Simulation summary

When the reaction [C2H3O2]* + Hf(MeCp)2Me2 → Me* + [C2H3O2]Hf(MeCp)2Me (Hf(MeCp)2Me2 = dimethylbis(methylcyclopentadienyl)hafnium) at a full inhibitor layer of acetic acid (bound by AcOH + OH* → C2H3O2* + H2O; 3.4 per nm²), less one molecule per cell, on a-SiO2 with an OH site density of 4.1 sites/nm² (A = 1.45 nm², P = 10 Pa) is calculated with transition-state theory on rev-vdW-DF2//r2SCAN+rVV10 (remark: not checked against measurements; from a constrained structure, not a true saddle; one patch of a glass that a learned potential made; the slab has a lower form; with estimated vibrations), the lg(k/s⁻¹) for the reaction starting from the adsorbed state, 250 °C is -0.7.